compound & space group & system & method & remark & γ$_{surf}$ [J/m²] \\
\hline
tolovkite (IrSbS) & - & (001) surface plane, 12.1 Å thick layer & HISS & doubtful: it includes the strain energy of another functional's geometry & 1.40 \\
CoAg2Cu & R3m & (11-20) surface, 6.8 Å film & r²SCAN & - & 1.13 \\
LaCuAlSi$_{2}$ & No. 119 & (100) surface plane, 4.1 Å thick layer & WC & doubtful: it includes the strain energy of another functional's geometry & 1.40 \\
Ni$_{3}$Ga$_{2}$Al & No. 123 & (110) surface plane, 4.0 Å thick layer & MACE-MPA-0 (machine-learned potential) & - & 1.24 \\
ScCrAs$_{2}$ & No. 166 & (11$\bar{2}$0) surface plane, 3.8 Å thick layer & r²SCAN & - & 1.18 \\
Fe7Co2 & P-3m1 & (10-10) surface, 6.9 Å film & r²SCAN & - & 2.81 \\
Mg$_{2}$Rh$_{3}$Si & No. 65 & (010) surface plane, 12.7 Å thick layer & HSE06 & doubtful: it includes the strain energy of another functional's geometry & 1.94 \\
RuPt & No. 123 & (110) surface plane, 9.5 Å thick layer & r2SCAN+rVV10 & doubtful: it includes the strain energy of another functional's geometry & 2.97 \\
LaNi$_{2}$SnP & No. 129 & (100) surface plane, 10.6 Å thick layer & PBEsol & - & 1.25 \\
Ru$_{3}$Rh$_{3}$Co & No. 160 & (11$\bar{2}$0) surface plane, 4.0 Å thick layer & SOGGA & doubtful: it includes the strain energy of another functional's geometry & 3.11 \\
Ca$_{2}$Mg$_{4}$Zn & No. 166 & (0001) surface plane, 7.4 Å thick layer & HSEsol & doubtful: it includes the strain energy of another functional's geometry & 0.70 \\
BaTa$_{2}$O$_{6}$ & No. 162 & (11$\bar{2}$0) surface plane, 10.7 Å thick layer & BLYP & doubtful: it includes the strain energy of another functional's geometry & 0.69 \\
IrCo$_{4}$Ni$_{3}$ & No. 156 & (11$\bar{2}$0) surface plane, 6.3 Å thick layer & HSE12s & doubtful: it includes the strain energy of another functional's geometry & 1.49 \\
CaCuBi & No. 62 & (010) surface plane, 9.2 Å thick layer & PBEsol+D3(BJ) & doubtful: it includes the strain energy of another functional's geometry & 1.34 \\
Sc$_{2}$C & No. 164 & (10$\bar{1}$0) surface plane, 8.5 Å thick layer & MS-PBEl & doubtful: it includes the strain energy of another functional's geometry & 1.56 \\
RhNi$_{3}$ & No. 221 & (111) surface plane, 6.2 Å thick layer & PET-OMat-S (machine-learned potential) & - & 1.88 \\
B2 RhGa & No. 221 & (110) surface plane, 10.6 Å thick layer & r²SCAN & - & 1.32 \\
V5Cr4Ni & P4/mmm & (110) surface, 4.1 Å film & BLYP & doubtful: it includes the strain energy of another functional's geometry & 2.31 \\
CuBiSF2 & Cmcm & (110) surface, 14.7 Å film & r²SCAN & - & 0.29 \\
HfTi$_{5}$In$_{6}$ & No. 71 & (001) surface plane, 12.6 Å thick layer & HSE06 & doubtful: it includes the strain energy of another functional's geometry & 1.47 \\
FePd$_{3}$Cu & No. 63 & (010) surface plane, 8.9 Å thick layer & vdW-DF-C09 & doubtful: it includes the strain energy of another functional's geometry & 1.98 \\
Ag$_{2}$HgSiSeTe$_{3}$ & No. 8 & (010) surface plane, 8.8 Å thick layer & r²SCAN & - & 0.28 \\
MoCr8 & I4/mmm & (101) surface, 5.4 Å film & PET-OMat-S (machine-learned potential) & - & 3.27 \\
La$_{3}$Bi$_{2}$Te & No. 164 & (11$\bar{2}$0) surface plane, 4.6 Å thick layer & MACE-MPA-0 (machine-learned potential) & - & 0.70 \\